Simulation summary

Q: What does PBEsol give for Ga2Hg2Sm [I4/mmm]?
A: The energy to lift an f electron into the empty bands, in the Hubbard-I limit is 6.2 eV.

Q: What does r²SCAN+rVV10 give for FeI3O9 [P6_3]?
A: The volume is 14.4 Å³/atom.

Task: estimate the r²SCAN+rVV10 result for HKO4Se [P2_1/c].
Answer: net magnetic moment 0.00 μB/atom

Q: What does r²SCAN+rVV10 give for Cs3(OH)3·2H2O [Imm2]?
A: The net magnetic moment is 0.00 μB/atom.

Task: estimate the PBE result for TiV3 [Fm-3m].
Answer: largest atomic moment 0.35 μB, magnetisation 0.00 T, size of the spin polarisation at Fermi level 0.0 % and lead of parallel spins over the best other order -1 meV per magnetic atom

Q: What does r2SCAN give for CoFe4Re [P3]?
A: The formation energy is 0.22 eV/atom.

Q: What does r2SCAN give for FeCo2Ir2 [R3m]?
A: The formation energy is 0.03 eV/atom.

Task: estimate the G0W0 with the Bethe-Salpeter equation (from r²SCAN) result for BaSc2O4 [C2/c].
Answer: calculated optical gap by G0W0 and the Bethe-Salpeter equation 5.74 eV, energy of the lowest direct exciton by G0W0 and the Bethe-Salpeter equation 5.74 eV and calculated binding energy of the exciton that the optical gap counts 0.69 eV

Task: estimate the PBEsol+DMFT at 600 K result for cubic spinel CoFe2O4 (double counting: following, kelvin: 600).
Answer: magnetic ions' share of the states at the poorer edge of the gap by DMFT, taken as 0 if there is no gap or a wide band sets it 29 %

Q: What does r2SCAN give for FeIr3Y2 [P6_3/mmc]?
A: The density is 12.78 g/cm³, the cohesive energy is 6.46 eV/atom and the states at Fermi level is 0.603 per eV per atom.

Q: What does r2SCAN give for Ir2LaP2 [P4/nmm]?
A: The formation energy is -1.13 eV/atom.

Task: estimate the r2SCAN result for Al6Fe4Ga2Gd [Immm].
Answer: volume 14.6 Å³/atom

Q: What does r2SCAN give for Cs2F6InY [Fm-3m]?
A: The net magnetic moment is 0.00 μB/atom.

Q: What does PBE give for Ba2ZnN2 [I4/mmm]?
A: The formation energy is -0.45 eV/atom.

Task: estimate the r²SCAN+U result for Cl2CrCsI [P4_2/mcm].
Answer: volume 32.6 Å³/atom

Task: estimate the r²SCAN+U+V (U and V by linear response) result for Cl2Mn [P-1] (element: Mn).
Answer: largest moment of an atom by r2SCAN+U+V 4.57 μB